Formula	Case	Method	Remark	Result
polar orthorhombic (Pca21) ZrO2 with Ba on 6.25% of the cation sites and compensating vacancies on 3.12% of the O sites	no applied stress, one SQS realization with cell contents Zr30Ba2O62	r²SCAN+rVV10	-	volume per cation 34.56 Å3; average polar distortion amplitude per anion, measured from the fluorite positions 0.295 Å
P21/c monoclinic phase of ZrO2 with Al dopants at 6.25% of cation sites and charge-neutralizing O vacancies at 1.56% of sites	polar-phase (001) in-plane lattice, ε_∥ = +2%, this phase in its lowest-energy epitaxial orientation, single quasirandom Zr30Al2O63 supercell	r²SCAN+rVV10	-	volume per cation 34.95 Å3; in-plane film stress, averaged over the two in-plane directions (tensile > 0) 0.6 GPa
polar orthorhombic (Pca21) ZrO2 with Ge on 6.25% of the cation sites	(111) film at +2% biaxial strain, one quasi-random Zr30Ge2O64 cell, uniform polarization reversal through the tetragonal structure	r²SCAN+rVV10	the polar phase is strongly distorted; the tetragonal structure is distorted	cell volume per cation at the saddle point 34.58 Å3; calculated band gap E_g (at the transition state) 4.37 eV
polar orthorhombic (Pca21) Hf0.5Zr0.5O2 with Sc on 6.25% of the cation sites and compensating vacancies on 1.56% of the O sites	(001) film at +3% biaxial strain, one quasi-random Hf15Zr15Sc2O63 cell	r²SCAN+rVV10	-	volume per cation 34.97 Å3; average polar distortion amplitude per anion, measured from the fluorite positions 0.235 Å; in-plane film stress, averaged over the two in-plane directions (tensile > 0) 11.3 GPa
polar orthorhombic Hf0.5Zr0.5O2 (Pca2₁) with N on 6.25% of anion sites, charge-compensated by vacancies on 3.12% of O sites	unstressed, one Hf16Zr16O58N4 SQS, +P to −P along the lowest unconstrained path located, 32 f.u. switched	r²SCAN+rVV10	-	cell volume per cation at the saddle point 33.75 Å3; calculated band gap E_g (at the transition state) 3.32 eV
wurtzite AlN with 2.08% Li and 4.17% Si on the cation sublattice	no applied stress, one SQS realization with cell contents Al45Si2LiN48	r²SCAN+rVV10	-	volume per cation 20.65 Å3; c/a 1.602; mean u parameter 0.3818
silicon-doped Hf0.5Zr0.5O2 in the polar Pca2_1 phase, Si on 6.25% of cation sites	(001) film, -2% biaxial strain, one Hf15Zr15Si2O64 SQS	r²SCAN+rVV10	-	volume per cation 32.59 Å3; average polar distortion amplitude per anion, measured from the fluorite positions 0.238 Å; in-plane film stress, averaged over the two in-plane directions (tensile > 0) -8.7 GPa
La-substituted Al0.67Sc0.33N in the layered hexagonal phase, kept flat, with La at 16.7% cation-site occupancy	on a wurtzite-phase (0001) template at +3% epitaxial strain, single quasirandom Al24Sc16La8N48 supercell	r²SCAN+rVV10	-	volume per cation 25.03 Å3; c/a 1.326; in-plane film stress, averaged over the two in-plane directions (tensile > 0) -4.6 GPa
Te-doped tetragonal HfO2 (P42/nmc) with 6.25% of the cation sites substituted	no applied stress, one SQS realization with cell contents Hf30Te2O64	r²SCAN+rVV10	the tetragonal cell is distorted, and is tetragonal only on average	volume per cation 33.59 Å3
rock-salt AlN co-doped with 4.17 at.% Mg and 4.17 at.% Sn (cation basis)	no applied stress, one SQS realization with cell contents Al44Mg2Sn2N48	r²SCAN+rVV10	-	volume per cation 16.91 Å3
polar orthorhombic (Pca21) ZrO2 with Gd on 6.25% of the cation sites and compensating vacancies on 1.56% of the O sites	(111) film under +2% biaxial strain, one quasirandom Zr30Gd2O63 supercell, lowest of the unconstrained polarization-reversal paths found, 32 f.u. reversed	r²SCAN+rVV10	4f levels left out	cell volume per cation at the saddle point 34.94 Å3; calculated band gap E_g (at the transition state) 4.22 eV
Y-doped antipolar orthorhombic Pbca ZrO2 with 6.25% Y on the cation sites and 1.56% charge-compensating O vacancies on the O sites	polar-phase (111) in-plane lattice, ε_∥ = +2%, this phase in its lowest-energy epitaxial orientation, single quasirandom Zr30Y2O63 supercell	r²SCAN+rVV10	-	volume per cation 34.81 Å3; in-plane film stress, averaged over the two in-plane directions (tensile > 0) 6.9 GPa